Simulation summary

RPBE on rescaled r²SCAN geometries predicts that the Zn-F pair (Zn on Cu's site and F on Cu's site) in Cu (Fm-3m) (108-site supercell, 4.33 Å apart, on lattice sites 4.37 Å apart, sharing 1 host neighbour) (remark: the same calculation in r2SCAN missed its lab check on indium's pairs in Cu and Ag) has a pair binding energy (positive when binding is favorable) of 0.001 eV.
RPBE on rescaled r²SCAN geometries predicts that a pair of hydrogen interstitials in molybdenum (Im-3m, #229) (108-site supercell, pair separation 2.75 Å, 1 common host neighbor, each H coordinated by 4 Mo) (remark: not checked against measurements) has a pair binding energy (positive when binding is favorable) of 0.009 eV.
PBEsol on rescaled r²SCAN geometries predicts that the substitutional-interstitial Mn-H pair (Mn on the Cu site) in copper dialuminide (I4/mcm, #140) (θ structure, 96-site cell, d = 4.38 Å, no host atom neighbouring both, H with 2 Al neighbours) (remark: not checked against measurements; the functionals find different magnetic states) has a pair binding energy (positive when binding is favorable) of -0.008 eV.
rev-vdW-DF2 on r²SCAN+rVV10 geometries predicts that single Hf atom on freestanding monolayer 1H-MoS2 with a top-and-bottom S pair both substituted by O (remark: the same calculation in r2SCAN+rVV10 missed its lab check; the atom pulls one of the sheet's from its place) has an Eb at the lowest-energy site, relative to the free atom (positive = bound) of 5.11 eV, a saddle-point energy for permeation relative to the free atom of -1.80 eV, a lowest-energy-site energy with respect to an adatom on the pristine monolayer of -2.50 eV and an ETS for penetration vs. adatom on the pristine sheet of 0.81 eV.